r2SCAN meta-GGA run on BaCoRuP2 in I-4m2 finished: absolute value of eQV_zz/h at the cobalt nucleus = 15.7 MHz, highest Co NQR frequency = 3.37 MHz, ruthenium electric field gradient (Vzz) = 2.66 ×10²¹ V/m², (Vxx − Vyy)/Vzz at the Ru site = 0.00, absolute value of eQV_zz/h at the ruthenium nucleus = 29.6 MHz, highest Ru NQR frequency = 8.89 MHz
r²SCAN+rVV10 run on Na3Li2I3Br2 in I4/mmm finished: absolute value of eQV_zz/h at the bromine nucleus = 21.0 MHz, highest Br NQR frequency = 10.5 MHz